When a Si interstitial defect (Si_i) in zinc-blende gallium monoarsenide [F-43m] (1×10²⁰ cm⁻³ of defects in the +2 charge state, neglecting phonon-carrier scattering) is calculated with HSE06 (partly with r²SCAN force constants) + T-matrix and Boltzmann transport (remark: the same calculation in r2SCAN missed its lab check on dopants that give free carriers; the defect's scattering is probably a little low; from a small supercell, whose images affect the defect strongly), the lattice thermal conductivity (LTC) at T = 200 K is 43.1 W/(m K), the lattice thermal conductivity (LTC) at T = 400 K is 22.9 W/(m K) and the lattice thermal conductivity (LTC) at T = 600 K is 15.8 W/(m K).
We ran r²SCAN+rVV10//rev-vdW-DF2 on surface-bound Al(CH3) on the (0001) facet of ruthenium (in-plane cell area 1.02 nm²) (remark: not checked against measurements; at best metastable in rev-vdW-DF2; a forced packing, past saturation) and found that its average formation energy per adsorbate at a coverage of 12.8 nm⁻², relative to bulk Al and gas-phase CH4 and H2 is -0.19 eV and its average formation energy per adsorbate at a coverage of 13.8 nm⁻², relative to bulk Al and gas-phase CH4 and H2 is 0.31 eV.
When gaseous IrI2 (name: iridium diiodide) is calculated with r²SCAN-D4//ωB97X-D3(BJ) (remark: not checked against measurements), the ionisation energy (vertical) is 8.79 eV and the EA (adiabatic) is 3.05 eV.
We ran r2SCAN on an O atom (bonded to 1 In, 1 Ga and 1 Zn at 1.84 to 2.09 Å) in low-density amorphous InGaZnO4 (4.75 g/cm³) (defect-free, melt-quenched sample 7) (remark: such values missed their lab check; a learned potential made the glass) and found that its ¹⁷O quadrupole coupling constant (C_Q) is 4.84 MHz and its asymmetry η_Q of the quadrupole coupling tensor is 0.56.